DFT results

rev-vdW-DF2 run on decomposition of surface-bound AlH₂(CH₂CHCH₂) to surface-bound AlH₂ and CH₂CHCH₂ on aluminum-terminated NiAl(100) (remark: the saddle has no imaginary mode on a rigid slab; the barrier may be too low, as DFT didn't follow the whole path) finished: Al-C distance in the transition state (breaking bond) = 2.54 Å, net Bader charge on the adsorbate in the transition state = -2.38 e, zero-point correction to the forward barrier = -0.04 eV
rev-vdW-DF2 run on reaction Al(C2H5)3* → Al(C2H5)2* + C2H5* on Al-terminated γ-TiAl(110) precovered with 17.5 F per nm², periodic surface cell of 1.37 square nanometres (remark: the layer has a lower arrangement that the search missed; the barrier may be too high, as the path starts above the reactants' lowest state; the surface itself rearranges; the search may have missed a lower arrangement of the layer; may include a further rebuilding of the surface) finished: Al-C distance in the transition state (breaking bond) = 3.50 Å, magnitude of the transition state's imaginary frequency (rigid slab) = 45 cm-1, net Bader charge on the adsorbate in the transition state = 0.27 e, zero-point correction to the forward barrier = 0.06 eV
rev-vdW-DF2 run on reaction Al(EtCp)* → Al* + (EtCp)* on Al-terminated Ni2Al3(10-11) (remark: DFT didn't follow the whole path) finished: Al-C distance in the transition state (breaking bond) = 2.87 Å, magnitude of the transition state's imaginary frequency (rigid slab) = 65 cm-1, net Bader charge on the adsorbate in the transition state = -1.79 e, zero-point correction to the forward barrier = -0.08 eV
rev-vdW-DF2 run on reaction Al(CH3CH(CH2)CH3)(N(CH3)2)* → Al(N(CH3)2)* + CH3CH(CH2)CH3* on Al-terminated D023-ZrAl3(110) finished: Al-C distance in the transition state (breaking bond) = 2.42 Å, magnitude of the transition state's imaginary frequency (rigid slab) = 120 cm-1, net Bader charge on the adsorbate in the transition state = -0.91 e, zero-point correction to the forward barrier = -0.05 eV
rev-vdW-DF2 run on the reaction Al(hfac)* → Al* + hfac* on Al-terminated θ-CuAl2(001) precovered with 8.2 F per nm², 1.83 nm² cell, hfac: hexafluoroacetylacetonate (remark: the barrier may be too high, as the path starts above the reactants' lowest state; the surface itself rearranges; the layer rearranges into a higher form than its reference, and a lower one may exist; may include a further rebuilding of the surface) finished: Al-C distance in the transition state (breaking bond) = 2.21 Å, magnitude of the transition state's imaginary frequency (rigid slab) = 42 cm-1, net Bader charge on the adsorbate in the transition state = -2.71 e, zero-point correction to the forward barrier = -0.10 eV